Simulation summary

| compound | system | method | remark | result |
|---|---|---|---|---|
| amorphous Ga-Zn oxide (Ga:Zn = 1:1) | Ga atom (bonded to 4 O; 3.72 Å from the defect) at an O vacancy holding two H (charge 0; as two H on metals; the missing O was bonded to 2 Ga and 1 Zn; nearest metals Ga at 1.8 Å, Zn at 2.0 Å, Zn at 3.0 Å, Zn at 3.1 Å and Ga at 3.2 Å) | DFT-r2SCAN | such values missed their lab check; a learned potential made the glass; includes a lasting rearrangement of the glass | ⁷¹Ga NMR quadrupolar coupling parameter C_Q -15.9 MHz; asymmetry parameter η of the electric field gradient tensor 0.53 |
| amorphous In-Ga-Zn oxide (In:Ga:Zn = 1:2:1) | Ga atom (with a share of the trapped electrons; neighbours O at 1.90, 1.92 and 1.93 Å; nearest metal Zn at 2.49 Å; 1.69 Å from the defect) at an O vacancy (charge 0; the missing O was bonded to 2 Ga and 1 Zn; nearest metals Zn at 1.6 Å, Ga at 1.7 Å, Ga at 2.3 Å, Ga at 2.8 Å and Zn at 3.7 Å) | DFT-r2SCAN | such values missed their lab check; a learned potential made the glass | ⁷¹Ga NMR quadrupolar coupling parameter C_Q -23.2 MHz; asymmetry parameter η of the electric field gradient tensor 0.52 |
| amorphous In-Ga-Zn oxide (In:Ga:Zn = 1:3:6) | Ga atom (bonded to 4 O; to 5 O without the defect; 2.26 Å from the defect) at an O vacancy holding one H (charge +1; as H on metal; the missing O was bonded to 1 Ga and 3 Zn; nearest metals Zn at 1.6 Å, Ga at 2.3 Å, Zn at 2.5 Å, Ga at 3.0 Å and Zn at 3.2 Å) | HSE06 on r2SCAN geometries | such values missed their lab check; a learned potential made the glass | ⁷¹Ga NMR quadrupolar coupling parameter C_Q 19.4 MHz |
| amorphous Ga-Zn mixed oxide with a molar Ga-to-Zn ratio of 2:1 | Ga atom (bonded to 4 O; 3.12 Å from the defect) at an O vacancy with one H 2.3 Å away (charge -1; as H on metal; the missing O was bonded to 2 Ga and 1 Zn; the metals nearest to the vacant site are Zn at 1.2 Å, Ga at 1.7 Å, Ga at 2.5 Å, Ga at 3.0 Å and Ga at 3.1 Å) | HSE06 on r2SCAN geometries | such values missed their lab check; a learned potential made the glass; metals trap two of the electrons | ⁷¹Ga NMR quadrupolar coupling parameter C_Q 17.0 MHz |
| amorphous Ga-Zn mixed oxide with a molar Ga-to-Zn ratio of 1:5 | Ga atom (bonded to 4 O; 3.12 Å from the defect) at an O vacancy (charge 0; the missing O was bonded to 1 Ga and 2 Zn; nearest metals Ga at 1.5 Å, Zn at 1.5 Å, Zn at 1.8 Å, Ga at 3.1 Å and Zn at 3.2 Å) | HSE06 on r2SCAN geometries | such values missed their lab check; a learned potential made the glass | ⁷¹Ga NMR quadrupolar coupling parameter C_Q -11.0 MHz |
| amorphous Ga-Zn mixed oxide with a molar Ga-to-Zn ratio of 5:1 | Ga atom (bonded to 5 O; 3.22 Å from the defect) at an O vacancy (charge +2; the missing O was bonded to 3 Ga; nearest metals Ga at 1.7 Å, Ga at 2.4 Å, Ga at 2.7 Å, Ga at 2.9 Å and Ga at 3.2 Å) | HSE06 on r2SCAN geometries | such values missed their lab check; a learned potential made the glass | ⁷¹Ga NMR quadrupolar coupling parameter C_Q 15.9 MHz |
| amorphous In-Ga mixed oxide with a molar In-to-Ga ratio of 1:5 | Ga atom (bonded to 5 O at 1.88 to 1.97 Å), pristine, quenched model 5 | DFT-r2SCAN | such values missed their lab check; a learned potential made the glass | ⁷¹Ga NMR quadrupolar coupling parameter C_Q 16.8 MHz; asymmetry parameter η of the electric field gradient tensor 0.14 |
| non-crystalline In–Ga–Zn oxide with [In]:[Ga]:[Zn] = 2:3:1 | Ga atom (bonded to 5 O at 1.86 to 2.06 Å), pristine, quenched model 7 | HSE06 on r2SCAN geometries | such values missed their lab check; a learned potential made the glass | ⁷¹Ga NMR quadrupolar coupling parameter C_Q -10.3 MHz |
| amorphous In-Ga mixed oxide with a molar In-to-Ga ratio of 1:1 | Ga atom (neighbours O at 1.84, 1.92, 1.95 and 2.09 Å; H at 1.63 Å; nearest metal Ga at 3.02 Å; 1.63 Å from the defect) at an O vacancy holding two H (charge 0; as two H on metals; the missing O was bonded to 2 In and 1 Ga; nearest metals Ga at 1.7 Å, In at 2.2 Å, In at 2.2 Å, In at 3.6 Å and Ga at 3.7 Å) | LAK on r2SCAN geometries | such values missed their lab check; a learned potential made the glass | ⁷¹Ga NMR quadrupolar coupling parameter C_Q -18.8 MHz; asymmetry parameter η of the electric field gradient tensor 0.67 |
| amorphous In-Ga mixed oxide with a molar In-to-Ga ratio of 1:2 | Ga atom (neighbours O at 1.82, 1.84, 1.85 and 1.87 Å; nearest metal Ga at 3.01 Å; 2.05 Å from the defect) at an O vacancy (charge +2; the missing O was bonded to 1 In and 2 Ga; nearest metals Ga at 2.0 Å, Ga at 2.1 Å, In at 2.2 Å, Ga at 3.3 Å and Ga at 3.5 Å) | HSE06 on r2SCAN geometries | such values missed their lab check; a learned potential made the glass | ⁷¹Ga NMR quadrupolar coupling parameter C_Q 16.3 MHz; asymmetry parameter η of the electric field gradient tensor 0.44 |
| amorphous In-Ga mixed oxide with a molar In-to-Ga ratio of 2:1 | Ga atom (bonded to 6 O; to 5 O without the defect; 2.58 Å from the defect) at an O vacancy holding two H (charge +2; as one H on metal and a hydroxyl; the missing O was bonded to 2 In and 1 Ga; nearest metals Ga at 1.9 Å, In at 2.2 Å, In at 2.2 Å, In at 3.4 Å and In at 3.7 Å) | HSE06 on r2SCAN geometries | such values missed their lab check; a learned potential made the glass | ⁷¹Ga NMR quadrupolar coupling parameter C_Q 25.1 MHz |
| non-crystalline In–Ga–Zn oxide with [In]:[Ga]:[Zn] = 1:3:2 | Ga atom (bonded to 5 O; 3.95 Å from the defect) at interstitial H (charge -1; as a hydroxyl; nearest metals Ga at 2.4 Å, Zn at 2.5 Å, In at 2.6 Å, Zn at 2.8 Å and Zn at 2.8 Å) | HSE06 on r2SCAN geometries | such values missed their lab check; a learned potential made the glass; metals trap two of the electrons, and in HSE06 such forms are almost never as stable as charge +1 | ⁷¹Ga NMR quadrupolar coupling parameter C_Q -15.7 MHz |
| non-crystalline In–Ga–Zn oxide with [In]:[Ga]:[Zn] = 1:4:1 | Ga atom (bonded to 4 O; 2.31 Å from the defect) at an O vacancy (charge +2; the missing O was bonded to 3 Ga; nearest metals Ga at 1.7 Å, Ga at 2.3 Å, Ga at 2.3 Å, Ga at 3.4 Å and Ga at 3.6 Å) | DFT-r2SCAN | such values missed their lab check; a learned potential made the glass | ⁷¹Ga NMR quadrupolar coupling parameter C_Q 20.4 MHz; asymmetry parameter η of the electric field gradient tensor 0.11 |
| amorphous Ga-Zn oxide (Ga:Zn = 1:2) | Ga atom (bonded to 4 O; 2.63 Å from the defect) at interstitial H (charge -1; as H on metal; nearest metals Ga at 1.7 Å, Zn at 1.7 Å, Ga at 2.6 Å, Zn at 2.9 Å and Zn at 3.3 Å) | LAK on r2SCAN geometries | such values missed their lab check; a learned potential made the glass; usually not the lowest form at this charge | ⁷¹Ga NMR quadrupolar coupling parameter C_Q 10.5 MHz |
| non-crystalline In–Ga–Zn oxide with [In]:[Ga]:[Zn] = 3:2:1 | Ga atom (bonded to 4 O; 2.40 Å from the defect) at an O vacancy holding two H (charge +2; as one H on metal and a hydroxyl; the missing O was bonded to 1 In, 1 Ga and 1 Zn; nearest metals Zn at 1.9 Å, Ga at 1.9 Å, In at 2.3 Å, Ga at 3.3 Å and In at 3.7 Å) | HSE06 on r2SCAN geometries | such values missed their lab check; a learned potential made the glass | ⁷¹Ga NMR quadrupolar coupling parameter C_Q -20.5 MHz |
| amorphous Ga2O3 | Ga atom (bonded to 5 O; 3.77 Å from the defect) at interstitial H (charge +1; as a hydroxyl; nearest metals Ga at 2.3 Å, Ga at 2.6 Å, Ga at 2.7 Å, Ga at 2.7 Å and Ga at 2.9 Å) | HSE06 on r2SCAN geometries | such values missed their lab check; a learned potential made the glass | ⁷¹Ga NMR quadrupolar coupling parameter C_Q -17.2 MHz |